Calculated properties

When Ag3In2GaSe6 (C2) is calculated with r2SCAN+rVV10 and r2SCAN, the elastic tensor component C44 is 16.0 GPa, the elastic tensor component C55 is 9.0 GPa, the elastic tensor component C66 is 16.3 GPa, the elastic tensor component C15 is 0.1 GPa, the elastic tensor component C25 is 0.0 GPa and the elastic tensor component C35 is -0.1 GPa.

When La13Gd3O24 (C2) is calculated with r2SCAN and HSE06, the elastic tensor component C46 is 0.5 GPa.

We ran r2SCAN on Na4Ga3Ge3O12Cl sodalite and found that its elastic tensor component C11 is 75.7 GPa, its elastic tensor component C12 is 46.9 GPa and its elastic tensor component C44 is 26.4 GPa.

When YScGe2O7 (C2) is calculated with r2SCAN, the elastic tensor component C44 is 42.1 GPa, the elastic tensor component C55 is 74.1 GPa, the elastic tensor component C66 is 51.4 GPa, the elastic tensor component C15 is -4.9 GPa, the elastic tensor component C25 is 38.8 GPa and the elastic tensor component C35 is 18.3 GPa.

We ran r2SCAN+rVV10 and r2SCAN on chalcopyrite MgSnAs2 and found that its elastic tensor component C11 is 76.2 GPa, its elastic tensor component C12 is 43.8 GPa, its elastic tensor component C13 is 45.5 GPa, its elastic tensor component C33 is 74.0 GPa, its elastic tensor component C44 is 34.9 GPa and its elastic tensor component C66 is 31.5 GPa.

We ran r2SCAN on Mg2InTaN4 (I-42m) and found that its elastic tensor component C11 is 200 GPa, its elastic tensor component C12 is 119 GPa, its elastic tensor component C13 is 114 GPa, its elastic tensor component C33 is 176 GPa, its elastic tensor component C44 is 88.9 GPa and its elastic tensor component C66 is 86.9 GPa.

When BaMo2TeO9 (P21) is calculated with r2SCAN, the elastic tensor component C44 is 34.9 GPa, the elastic tensor component C55 is 27.2 GPa, the elastic tensor component C66 is 25.6 GPa, the elastic tensor component C15 is 0.1 GPa, the elastic tensor component C25 is 3.7 GPa and the elastic tensor component C35 is -2.0 GPa.

We ran r2SCAN+rVV10 and r2SCAN on MgInGaSe4 (I-4) and found that its elastic tensor component C11 is 49.2 GPa, its elastic tensor component C12 is 22.9 GPa, its elastic tensor component C13 is 32.4 GPa, its elastic tensor component C33 is 50.7 GPa, its elastic tensor component C44 is 28.0 GPa and its elastic tensor component C66 is 21.4 GPa.

We ran r2SCAN on MgCd7O8 (P3m1) and found that its elastic tensor component C11 is 143 GPa, its elastic tensor component C12 is 106 GPa, its elastic tensor component C13 is 93.8 GPa, its elastic tensor component C33 is 109 GPa, its elastic tensor component C44 is 21.6 GPa and its elastic tensor component C14 is -0.4 GPa.

When La3YFe4O12 (Pm) is calculated with r2SCAN+U and HSE06, the elastic tensor component C44 is 103 GPa, the elastic tensor component C55 is 78.0 GPa, the elastic tensor component C66 is 91.3 GPa, the elastic tensor component C15 is 5.4 GPa, the elastic tensor component C25 is -1.0 GPa and the elastic tensor component C35 is 1.1 GPa.

When CaAg2SnS4 (I-42m) is calculated with r2SCAN+rVV10 and r2SCAN, the elastic tensor component C11 is 70.5 GPa, the elastic tensor component C12 is 63.9 GPa, the elastic tensor component C13 is 48.5 GPa, the elastic tensor component C33 is 43.9 GPa, the elastic tensor component C44 is 13.0 GPa and the elastic tensor component C66 is 11.1 GPa.

We ran r2SCAN on SiC (P63mc) and found that its elastic tensor component C11 is 525 GPa, its elastic tensor component C12 is 110 GPa, its elastic tensor component C13 is 51.8 GPa, its elastic tensor component C33 is 576 GPa and its elastic tensor component C44 is 174 GPa.